1. CdY2Ag [P4/mmm], biaxially strained by +1.2% in the (001) plane: MACE-MPA-0 (machine-learned potential) strain energy 1.619 meV per atom, mean in-plane stress (negative in compression) 0.862 GPa
2. Pt5Pd [Cmmm], +1.5% shear strain between [001] and [100]: EAM (force field) strain energy 0.853 meV per atom, shear component of the stress tensor 1.208 GPa
3. B2NP [Pmc21], biaxially strained by +2.4% in the (001) plane: LDA strain energy 18.48 meV per atom, mean in-plane stress (negative in compression) 14.12 GPa
4. SrGaN [P4/nmm], uniaxial ε_[100] = -3%, ε⊥ = 0: MACE-MPA-0 (machine-learned potential) strain energy 4.923 meV per atom, uniaxial normal stress (compression negative) -2.791 GPa
5. ordered MoS0.75Se0.25Te [P3m1], biaxially strained by +1.6% in the (0001) plane: rVV10 strain energy 6.098 meV per atom, mean in-plane stress (negative in compression) 2.619 GPa
6. r-boron nitride, uniaxial ε_[11-20] = +3%, ε⊥ = 0: r²SCAN+rVV10 strain energy 21.53 meV per atom, uniaxial normal stress (compression negative) 25.94 GPa
7. TaTiNb4Si4 [P4/m], biaxially strained by -0.5% in the (001) plane: SevenNet-0 (machine-learned potential) strain energy 0.532 meV per atom, mean in-plane stress (negative in compression) -1.063 GPa
8. chalcopyrite copper aluminum diselenide, uniaxial ε_[110] = +2.25%, ε⊥ = 0: PET-OMat-S (machine-learned potential) strain energy 3.697 meV per atom, uniaxial normal stress (compression negative) 2.295 GPa
9. LiO (lithium peroxide) [P-6m2], [0001]–[11-20] shear strain: +4.5%: r2SCAN strain energy 0.583 meV per atom, shear component of the stress tensor 0.574 GPa
10. Ag2PtF6 [R-3], [1-100]–[0001] shear strain: +1.5%: PBEsol strain energy 0.065 meV per atom, shear component of the stress tensor 0.096 GPa
11. BeHF [I212121], -3% biaxial strain in the (100) plane, other dimensions held: PET-MAD-S 1.6 (machine-learned potential) strain energy 4.133 meV per atom, mean in-plane stress (negative in compression) -2.205 GPa
12. rock-salt hafnium nitride, biaxially strained by +1% in the (111) plane: PET-OMat-S (machine-learned potential) strain energy 2.894 meV per atom, mean in-plane stress (negative in compression) 3.954 GPa
13. GaAl2P3 [I-4m2], uniaxial [001] strain of +2.4%: GFN1-xTB (tight binding) strain energy 2.678 meV per atom, uniaxial normal stress (compression negative) 1.690 GPa
14. body-centered cubic lithium, uniaxial ε_[001] = +2.4%, ε⊥ = 0: MEAM (force field) strain energy 2.024 meV per atom, uniaxial normal stress (compression negative) 0.782 GPa
15. chalcopyrite CdSnSb2, biaxially strained by +1.2% in the (100) plane: PET-MAD-S 1.6+D3(BJ) (machine-learned potential) strain energy 1.352 meV per atom, mean in-plane stress (negative in compression) 0.560 GPa
16. ScInAlN3 [P3m1], +2% biaxial strain in the (0001) plane, other dimensions held: OFR2 strain energy 13.41 meV per atom, mean in-plane stress (negative in compression) 9.891 GPa
17. B2PSb [R3m], biaxially strained by +4.5% in the (0001) plane: r2SCAN strain energy 54.53 meV per atom, mean in-plane stress (negative in compression) 12.01 GPa
18. monoclinic hafnium oxide, uniaxial [001] strain of +1%: r2SCAN strain energy 0.665 meV per atom, uniaxial normal stress (compression negative) 2.240 GPa
19. ordered Cd0.2Zn0.8S0.6Te0.4 [R3m], biaxially strained by +0.75% in the (11-20) plane: PBEsol strain energy 0.887 meV per atom, mean in-plane stress (negative in compression) 0.800 GPa
20. ZnIn2TiO6 [R3], -3% uniaxial strain along [0001]: PBEsol strain energy 4.897 meV per atom, uniaxial normal stress (compression negative) -4.569 GPa
21. α-ZnP2 [P43212], +3% biaxial strain in the (001) plane, other dimensions held: r2SCAN strain energy 18.87 meV per atom, mean in-plane stress (negative in compression) 4.802 GPa
22. Ag2SnPbBr6 [Cm], +2% (001) biaxial strain, out-of-plane dimension fixed: LDA strain energy 3.452 meV per atom, mean in-plane stress (negative in compression) 0.795 GPa
23. Ni2Ga2Sn [P-3m1], biaxially strained by -4.5% in the (0001) plane: CHGNet 0.3.0 (machine-learned potential) strain energy 11.25 meV per atom, mean in-plane stress (negative in compression) -0.744 GPa
24. ordered BiSbS1.5Te1.5 [R-3m], [1-100]–[0001] shear strain: +4.5%: HSE06+D3(BJ) strain energy 6.246 meV per atom, shear component of the stress tensor 1.663 GPa
25. ordered Sn0.125Ge0.25Si0.625 [P-42m], uniaxial ε_[001] = +2%, ε⊥ = 0: LAK strain energy 3.932 meV per atom, uniaxial normal stress (compression negative) 2.730 GPa
26. LaPbSbO6 [P312], biaxially strained by +2% in the (11-20) plane: r2SCAN strain energy 5.968 meV per atom, mean in-plane stress (negative in compression) 3.154 GPa
27. Sc3Zn2Ga [P-3m1], +1.6% (0001) biaxial strain, out-of-plane dimension fixed: PET-OMat-S (machine-learned potential) strain energy 5.745 meV per atom, mean in-plane stress (negative in compression) 2.934 GPa
28. 1T-hafnium disulfide, biaxially strained by +0.75% in the (0001) plane: LDA strain energy 1.059 meV per atom, mean in-plane stress (negative in compression) 1.289 GPa
29. LiAgGa2S4 [I-42m], biaxially strained by +2.4% in the (001) plane: PBEsol strain energy 5.668 meV per atom, mean in-plane stress (negative in compression) 1.869 GPa
30. LiAlI4 (lithium tetraiodoaluminate) [I-4], -1.5% (100) biaxial strain, out-of-plane dimension fixed: TM (remark: doubtful: the cell isn't fully relaxed) strain energy 1.729 meV per atom, mean in-plane stress (negative in compression) -0.372 GPa
31. CaClI [C2/m], uniaxial [001] strain of -1.5%: r²SCAN+D3(BJ) strain energy 0.783 meV per atom, uniaxial normal stress (compression negative) -0.488 GPa
32. Sn2S3Se [P-1], +1.6% biaxial strain in the (100) plane, other dimensions held: CHGNet 0.3.0+D3(BJ) (machine-learned potential) strain energy 3.241 meV per atom, mean in-plane stress (negative in compression) 1.434 GPa